Simulation summary

r²SCAN+rVV10//rev-vdW-DF2 gives Al(CH3)2 adsorbed on Al-terminated θ-CuAl2(001) precovered with 2.2 Me-amd per nm² (1.83 nm² cell, Me-amd: N,N'-dimethylacetamidinate) (remark: the same calculation in rev-vdW-DF2 missed its lab check on clean surfaces; the layer has a lower arrangement that the search missed; the clean surface's cell may differ in width) a change in adsorption energy from the clean surface (positive if weaker) of -0.14 eV.
r²SCAN+rVV10//rev-vdW-DF2 gives MoH2Cp2 adsorbed on Mo(110) precovered with 1.1 (Cp) per nm² (1.75 nm² surface supercell) (remark: the same calculation in rev-vdW-DF2 missed its lab check on clean surfaces; an adsorbate's ring lies on the surface, and has nearly left its metal; it may split as it lands; an adsorbed state may be short-lived) a change in adsorption energy from the clean surface (positive if weaker) of 0.31 eV.